Computed values

r²SCAN gives MgO2 (Pa-3) (at 600 K) a median phonon mean free path for heat conduction of 14 nm, a κ-weighted median phonon speed of 4.5 km s⁻¹ and a κ-weighted median phonon relaxation time of 3.5 ps.

r²SCAN gives Heusler Fe₂TiSi (300 K) a median phonon mean free path for heat conduction of 55 nm, a κ-weighted median phonon speed of 3.8 km s⁻¹ and a κ-weighted median phonon relaxation time of 18 ps.